Computed values

LAK on r2SCAN geometries gives an In atom (bonded to 6 O; 3.71 Å from the defect) at an O vacancy (charge 0; the missing O was bonded to 2 In, 1 Ga and 1 Zn; nearest metals In at 1.4 Å, Ga at 1.7 Å, Zn at 2.5 Å, In at 2.5 Å and In at 3.7 Å) in a-InGaZnO (In:Ga:Zn = 3:1:1) (remark: such values missed their lab check, which had only other elements; a learned potential made the glass) a ¹¹⁵In nuclear quadrupole coupling constant (C_Q) of -209 MHz. r2SCAN on r2SCAN+rVV10 geometries gives a C atom (in C4H10Al; bonded to 2 H, C and Al) of reacted AlEt3 (split into C4H10Al (on Ni) and C2H5 (on Si)) on bare NiSi(010), in the setting Pnma, whose b is the shortest axis (coverage 0.89 per nm²) (remark: the thin slab distorts; the surface is metastable, as it has a lower form; other products may be lower) a Bader charge on C in the ground state of -0.65 e, a q_Bader(C) with the core hole (hole charge included) of -1.31 e and a ΔN_Bader of the adsorbate (core-hole state minus ground state, overestimates charge transfer) of 0.59. DFT (r2SCAN) gives an O atom (neighbours Zn at 1.87 Å (which has 4 O), In at 2.03 Å (5 O), In at 2.14 Å (6 O); 2.9 Å from the defect) at an O vacancy (charge +2; the missing O was bonded to 2 In and 1 Ga; nearest metals In at 2.2 Å, Ga at 2.5 Å, Zn at 3.2 Å, Zn at 3.3 Å and In at 3.3 Å) in amorphous In-Ga-Zn oxide (In:Ga:Zn = 5:1:6) (remark: such values missed their lab check; a learned potential made the glass; includes a lasting rearrangement of the glass) a C_Q (e²qQ/h) of ¹⁷O of 3.54 MHz and an EFG asymmetry parameter η of 0.87. r2SCAN+rVV10 predicts that wurtzite Al₀.₆₇Sc₀.₃₃N with 4.17% Zn and 4.17% Hf on the cation sublattice (zero pressure, one Al₂₈Sc₁₆Hf₂Zn₂N₄₈ SQS, single-domain state) has a clamped-ion piezoelectric stress constant e33 of -0.53 C/m², an internal-strain part of the piezoelectric stress constant e33 of 3.24 C/m² and a clamped-ion elastic stiffness C33 of 354 GPa. r2SCAN + Boltzmann transport with a constant mean free path gives beta-Mn-type Mo₃Re₂C (cell and coordinates from the r²SCAN meta-GGA) (remark: not checked against measurements) a transverse Lorentz-force magnetoresistance Δρ/ρ (mean over three axes, B × MFP = 100 T nm) of 4.6 %, a transverse Lorentz-force magnetoresistance Δρ/ρ (mean over three axes, B × MFP = 1000 T nm) of 88 %, a longitudinal orbital magnetoresistance Δρ/ρ at Bℓ = 100 T nm, averaged over three axes of 3.0 % and a longitudinal orbital magnetoresistance Δρ/ρ at Bℓ = 1000 T nm, averaged over three axes of 38 %. DFT-PBEsol predicts that the band of the symmetric C-H stretch of CH3 bonded to Ga (2 modes per cell) at the reacting site after the step O-H* + GaMe3 → O-GaMe2* + CH4 on Q³ α-cristobalite SiO₂(101) surface (4.9 SiOH nm⁻²) (computational cell 1.6 nm² in area) (remark: the product may have lower forms) has a bond length averaged over the stretching bonds of 1.102 Å. ωB97M-V//ωB97X-D3(BJ) gives the gas-phase abstraction AlH(CH3)2 + OH → Al(CH3)2 + H2O a ΔrH(298 K) of -126.2 kJ mol⁻¹, a Gibbs free energy of reaction at 100 °C and 1 bar of -125.9 kJ mol⁻¹, a Gibbs free energy of reaction at 200 °C and 1 bar of -125.7 kJ mol⁻¹, a Gibbs free energy of reaction at 300 °C and 1 bar of -125.5 kJ mol⁻¹ and a Gibbs free energy of reaction at 400 °C and 1 bar of -125.1 kJ mol⁻¹. rev-vdW-DF2//r2SCAN+rVV10 gives the reaction O-H* + WCl5 → O-WCl4* + HCl at a full inhibitor layer of (dimethylamino)trimethylsilane (bound by SiMe3(NMe2) + H* → SiC3H9* + C2H7N; 2.7 per nm²), less one molecule per cell, on amorphous Al₂O₃ with 7.2 OH per 100 Å² of surface (1.11 nm² of surface per supercell) (remark: not checked against measurements; an unconfirmed saddle; one patch of a glass that a learned potential made; the slab has a lower form) a transition-state energy referenced to the reactants at infinite separation of -1.19 eV, a reaction barrier from the adsorbed state of 0.17 eV and a TS energy on the inhibited surface relative to that on the uninhibited surface, each at its best site of 0.01 eV.